DFT results

PBE run on Au3PdSn4 (P2/m), -2% uniaxial strain along [100] finished: mean atomic volume = 22.8 Å^3/atom
SevenNet-l3i5 (machine-learned potential) run on Fe3CoPt3Ni5 (Pmm2) finished: VRH shear modulus G = 67.89 GPa, isotropic Young's modulus in the Voigt–Reuss–Hill (VRH) scheme = 182.8 GPa, ν (Hill average) = 0.346, longitudinal wave speed c_L in a polycrystal = 4.856 km/s, polycrystalline transverse sound velocity = 2.355 km/s, elastic Debye temperature θ_D = 339.6 K
PBEsol run on Cs2BaSnI6 (P4/m), -1% biaxial strain in the (001) plane finished: strain energy per atom = 1.036 meV per atom, half-trace of the in-plane stress tensor (compression negative) = -0.332 GPa
PBEsol run on VNb2Ta2N5 (Imm2), P = 6 GPa finished: density of states within about 0.2 eV of the Fermi energy = 0.428 states/eV per atom